DFT results

BaCu (space group P63/mmc) was studied in r2SCAN with the coupling to phonons, where its Sommerfeld coefficient γ in r2SCAN equals 2.42 mJ/(mol K²). Pd5Si2 (space group C2/c) was studied in r2SCAN with the coupling to phonons, where its Sommerfeld coefficient γ in r2SCAN equals 7.14 mJ/(mol K²). Within r2SCAN with the coupling to phonons, Pb2La4Cl3 (space group P-3m1, trigonal) is found to have a Sommerfeld coefficient γ in r2SCAN of 9.01 mJ/(mol K²). Sc5AsSe4 (space group I4/m, tetragonal) was studied in r2SCAN with the coupling to phonons, where its Sommerfeld coefficient γ in r2SCAN equals 21.23 mJ/(mol K²).